Simulation summary

| formula | symmetry | functional | result |
|---|---|---|---|
| Na4ZnBr6 | Cc | r2SCAN+rVV10 | shortest Zn–Br distance 2.37 Å; shortest Na–Br distance 2.78 Å |
| Ti2CoRhBi2 | Pm | r2SCAN | shortest Ti–Co distance 2.55 Å; shortest Co–Bi distance 2.59 Å; shortest Ti–Rh distance 2.64 Å |
| La6As5F | C2/m | r2SCAN+rVV10 | shortest La–As distance 3.02 Å; shortest La–F distance 3.03 Å |
| CaBeAsF | P4/nmm | r2SCAN | shortest Ca–F distance 2.32 Å; shortest Be–As distance 2.33 Å |
| La4MgGe2 | Cc | r2SCAN | shortest Mg–Ge distance 2.89 Å; shortest La–Ge distance 3.06 Å |
| K2TlRhBr6 | R-3 | r2SCAN+rVV10 | shortest Rh–Br distance 2.50 Å; shortest Tl–Br distance 3.13 Å; shortest K–Br distance 3.30 Å |
| Zr3Zn | P4/mmm | r2SCAN | shortest Zr–Zn distance 2.91 Å; nearest-neighbour spacing d(Zr–Zr) 3.18 Å |
| FrFePO4·6H2O | Imm2 | r2SCAN+U | shortest H–O distance 0.99 Å; shortest P–O distance 1.55 Å; shortest Fe–O distance 2.10 Å; shortest Fr–O distance 3.45 Å |
| Na2LiNpI6 | R3 | r2SCAN+rVV10 | shortest Li–I distance 2.96 Å; shortest Np–I distance 3.10 Å; shortest Na–I distance 3.11 Å |
| V2CoPt6 | Fmmm | r2SCAN | shortest V–Pt distance 2.62 Å; shortest Co–Pt distance 2.64 Å |
| AgIn2 | Cmmm | r2SCAN | shortest Ag–In distance 3.00 Å |
| SrCa2Zn2Si2 | R-3m | r2SCAN+rVV10 | shortest Zn–Si distance 2.42 Å; shortest Ca–Zn distance 3.11 Å; shortest Sr–Si distance 3.32 Å |
| Ba3BiAs4 | Immm | r2SCAN+rVV10 | nearest-neighbour spacing d(As–As) 2.44 Å; shortest Bi–As distance 2.97 Å; shortest Ba–As distance 3.31 Å |
| TiRh5Ga4 | P4/mmm | r2SCAN | shortest Rh–Ga distance 2.58 Å; shortest Ti–Rh distance 2.71 Å |
| CuMn2O4 | Imma | r2SCAN+U | shortest Mn–O distance 1.92 Å; shortest Cu–O distance 2.01 Å |
| Sr5Au2Ga | I4/mcm | r2SCAN | nearest-neighbour spacing d(Au–Au) 2.93 Å; shortest Sr–Au distance 3.27 Å; shortest Sr–Ga distance 3.53 Å |